Relaxed structures from a DFT study of the reaction SiH3CH3* → CH3* + SiH3* on Ni-terminated δ-Ni2Si(100) (axes b < a < c) precovered with 5.7 Cl per nm²

They can include metastable forms and reference structures, such as a clean host or a free molecule. Learned potentials proposed many of the starting structures, and made any amorphous part.

A slab (Cl6Ni48Si24), relaxed in rev-vdW-DF2 with the first 32 atoms held:
78
Lattice="10.2355 0 0 -0.551 10.2207 0 0 0 25" pbc="T T F"
Ni 0.311 1.679 6
Ni 7.85 4.234 6
Ni 5.154 6.789 6
Ni 2.457 9.344 6
Ni 4.737 0.949 6.646
Ni 2.041 3.504 6.646
Ni 9.58 6.059 6.646
Ni 6.883 8.614 6.646
Si 9.008 0.055 6.872
Si 6.311 2.61 6.872
Si 3.615 5.165 6.872
Si 0.918 7.72 6.872
Si 2.542 1.332 7.232
Si -0.155 3.887 7.232
Si 7.384 6.443 7.232
Si 4.687 8.998 7.232
Ni 8.507 2.226 7.459
Ni 5.81 4.782 7.459
Ni 3.114 7.337 7.459
Ni 0.417 9.892 7.459
Ni 6.777 0.401 8.104
Ni 4.081 2.956 8.104
Ni 1.384 5.511 8.104
Ni 8.923 8.067 8.104
Ni 0.762 2.154 8.508
Ni 8.3 4.709 8.508
Ni 5.604 7.264 8.508
Ni 2.907 9.819 8.508
Ni 9.268 0.329 9.154
Ni 6.571 2.884 9.154
Ni 3.874 5.439 9.154
Ni 1.178 7.994 9.154
Si 4.987 1.216 9.318
Si 2.298 3.766 9.328
Si 9.826 6.33 9.331
Si 7.137 8.877 9.321
Si 8.748 2.478 9.767
Si 6.048 5.044 9.777
Si 3.35 7.589 9.773
Si 0.67 10.149 9.779
Ni 0.09 4.145 9.897
Ni 7.618 6.694 9.945
Ni 4.935 9.261 9.905
Ni 2.785 1.582 9.953
Ni 1.804 5.96 10.548
Ni 9.354 8.531 10.521
Ni 7.23 0.868 10.596
Ni 4.512 3.401 10.567
Ni 0.307 1.729 11.022
Ni 7.895 4.229 11.014
Ni 5.162 6.864 11.037
Ni 2.536 9.367 11.045
Ni 4.762 0.904 11.57
Ni 2.014 3.446 11.581
Ni 9.534 6.003 11.582
Ni 6.811 8.636 11.574
Si 8.967 0.014 12.023
Si 6.281 2.578 11.991
Si 3.556 5.087 11.991
Si 0.84 7.651 12.012
Si -0.154 3.873 12.228
Ni 5.793 4.782 12.239
Ni 0.403 9.863 12.234
Si 2.615 1.342 12.339
Si 7.389 6.511 12.33
Si 4.639 8.96 12.303
Ni 3.064 7.282 12.368
Ni 8.505 2.233 12.466
Ni 8.922 8.093 12.834
Ni 4.133 2.969 12.966
Ni 1.365 5.482 12.978
Ni 6.824 0.457 13.081
Cl 1.777 0.504 14.201
Cl 6.615 5.658 14.22
Cl 2.463 6.684 14.503
Cl 4.986 9.393 14.459
Cl 8.061 1.701 14.585
Cl 4.23 2.902 15.065
